1. FrRbK2Br4 [P2/m]: r²SCAN B0 14 GPa
2. beryllium cadmium selenide (BeCdSe2) [Pmn21], (100) slab, 9.7 Å thin film: HISS calculated direct band gap 3.392 eV
3. SrScHfPt2 [I-4m2], (100) surface, 9.1 Å film: rev-vdW-DF2 density of states within about 0.2 eV of the Fermi energy 1.121 states/eV per atom
4. intermetallic Ba6PtAu2Zn [R3], neutral vacant barium site (Va_Ba) (site 1 of 2), 30-atom supercell: r2SCAN+SOC density of states within about 0.4 eV of the Fermi energy 0.764 states/eV per atom
5. strontium magnesium nitride (Sr3MgN) [R-3m], substitutional phosphorus impurity at the nitrogen site (P_N), 1-in-7 replacement: HSE06 density of states within about 0.4 eV of the Fermi energy 0.615 states/eV per atom
6. ordered Zr0.75Ti0.25As [P3m1], neutral vacant zirconium site (Va_Zr) (site 3 of 3), 32-atom supercell: r²SCAN density of states within about 0.4 eV of the Fermi energy 0.428 states/eV per atom
7. ordered In0.375Ga0.625As [Pm], neutral vacant gallium site (Va_Ga) (site 5 of 5), 32-atom simulation cell, with respect to the elemental phases: PBEsol (remark: doubtful) energy of formation 2.94 eV
8. ordered InTe0.5S0.5 [Cm]: vdW-DF2 average volume per atom 36.5 Å³ per atom